W-on-W(110) thermal ALD, Cp2WH2 pulse then O3 pulse, doses: 10 Pa for 2 s then 100 Pa for 10 s, with 5 s purges / a mean-field microkinetic model on optB88-vdW//rev-vdW-DF2 (worse than guessing on published processes) (remark: this model missed its lab check; the growth of metal is probably false, as such processes give oxides; the precursor already loosens a ligand as it lands; the model has no sink for the precursor's carbon, so any that stays limits growth; saturation is unsure, as dense layers rebuild the surface; self-limited growth) / net W growth per cycle (400 °C) 1.8 atoms/nm²